Calculated properties

1. AgAu<sub>5</sub>Sb in P4/mmm: PET-MAD-S 1.6 (machine-learned potential) mean atomic volume 19.8 Å³ per atom
2. InAlBP3 in Pmn21: PBEsol mean atomic volume 18.4 Å³ per atom
3. Sn<sub>2</sub>VSe<sub>6</sub> in C2/m: rev-vdW-DF2 mean atomic volume 24.1 Å³ per atom
4. CaBa<sub>2</sub>GeTe<sub>4</sub> in P2/m: r2SCAN mean atomic volume 36.6 Å³ per atom
5. NbZr<sub>5</sub>B<sub>4</sub>C in C2/m: HSE06 mean atomic volume 14.8 Å³ per atom
6. GaCu<sub>3</sub>CdMg in P6<sub>3</sub>mc: PBEsol mean atomic volume 14.4 Å³ per atom
7. SnInPd<sub>2</sub>Sr in P4/nmm: r2SCAN mean atomic volume 23.3 Å³ per atom
8. WMo<sub>3</sub> in Fm-3m: SevenNet-0 (machine-learned potential) mean atomic volume 16.0 Å³ per atom
9. MoW<sub>4</sub>Nb<sub>5</sub> in P4/mmm: PBEsol mean atomic volume 16.5 Å³ per atom
10. BaSrZr2O6 in Imm2: rigid-ion Morse (force field) mean atomic volume 14.5 Å³ per atom
11. Sn<sub>6</sub>Ni<sub>3</sub>CoY in Cm: MACE-MPA-0 (machine-learned potential) mean atomic volume 19.6 Å³ per atom
12. ZrTh<sub>3</sub>N<sub>4</sub>I<sub>4</sub> in I4mm: SevenNet-l3i5+D3(BJ) (machine-learned potential) mean atomic volume 24.9 Å³ per atom
13. V3Mo2Rh in P4/mmm: PET-OMat-S (machine-learned potential) mean atomic volume 14.3 Å³ per atom
14. Lu3In5 in Cmmm: HSE06 mean atomic volume 24.7 Å³ per atom
15. WMoO<sub>6</sub> in P1: N12 (remark: doubtful) mean atomic volume 13.9 Å³ per atom
16. WZrBaN<sub>4</sub> in P2<sub>1</sub>/m: r2SCAN+SOC mean atomic volume 17.0 Å³ per atom